{"compound": "crystalline InGaZnO₄ (R3m) containing 7.7×10²⁰ cm⁻³ of substitutional Sb on 6.25% of the Ga positions", "system": "Ga and Zn separated into different layers, periodic neutral dopants, undoped r2SCAN lattice parameters, site sym. 3m, w/o SOC", "method": "r2SCAN", "remark": "not checked against measurements; another form is close in energy, and other methods may prefer it", "ΔEV on doping (host-core aligned) [eV]": 0.000, "spectral weight retained by the valence band edge [%]": 98, "Sb share of the VB edge [%]": 0.1}
{"compound": "Sb-doped cubic SrTiO₃ (Pm-3m) with 12.5% of the Ti sites substituted (2.1×10²¹ cm⁻³)", "system": "periodic dopants in charge state q = 0, undoped lattice parameters from r2SCAN, w/o SOC", "method": "TASK on r2SCAN geometries", "remark": "not checked against measurements; forms that distort the whole host were lower", "ΔEV on doping (host-core aligned) [eV]": -0.216, "spectral weight retained by the valence band edge [%]": 99, "Sb share of the VB edge [%]": 0.0, "doping-induced conduction band edge shift (aligned at the host cores) [eV]": 0.205, "retained spectral weight at the conduction band minimum (CBM) [%]": 70, "Sb character of the CBM [%]": 0.1}
{"compound": "chlorine-doped Zn₂SnO₄ (P₄₁₂₂) with Cl substituting on 1.56% of O sites (7.7×10²⁰ cm⁻³)", "system": "periodic array of neutral dopants, site beside 3 Zn and 1 Sn, at the undoped r2SCAN lattice, no spin-orbit coupling", "method": "TASK on r2SCAN geometries", "remark": "not checked against measurements", "ΔEV on doping (host-core aligned) [eV]": -0.028, "spectral weight retained by the valence band edge [%]": 96, "Cl share of the VB edge [%]": 0.2, "doping-induced conduction band edge shift (aligned at the host cores) [eV]": -0.038, "retained spectral weight at the conduction band minimum (CBM) [%]": 99, "Cl character of the CBM [%]": 0.8}
{"compound": "wz-CdSe (P6_3mc) with 2.78% Br substitution on the Se sublattice, 4.9×10²⁰ cm⁻³", "system": "periodic doping, neutral charge state, lattice vectors held at pristine r2SCAN+rVV10 values, SOC off", "method": "TASK on r2SCAN geometries", "remark": "not checked against measurements", "ΔEV on doping (host-core aligned) [eV]": -0.030, "spectral weight retained by the valence band edge [%]": 94, "Br share of the VB edge [%]": 0.2, "doping-induced conduction band edge shift (aligned at the host cores) [eV]": -0.068, "retained spectral weight at the conduction band minimum (CBM) [%]": 100, "Br character of the CBM [%]": 0.7}
{"compound": "2H-MoTe₂:Tc (P63/mmc, [Tc] = 5.4×10²⁰ cm⁻³, 4.17% of Mo sites)", "system": "bulk layered crystal, periodic neutral dopants, undoped r2SCAN+rVV10 lattice, site symmetry mm2, no SOC", "method": "TASK on r2SCAN+rVV10 geometries", "remark": "not checked against measurements; another form is close in energy, and other methods may prefer it", "ΔEV on doping (host-core aligned) [eV]": -0.025, "spectral weight retained by the valence band edge [%]": 95, "Tc share of the VB edge [%]": 4.9, "valence-band-edge spin splitting ΔEv (minority − majority) [eV]": 0.045, "doping-induced conduction band edge shift (aligned at the host cores) [eV]": -0.034, "retained spectral weight at the conduction band minimum (CBM) [%]": 76}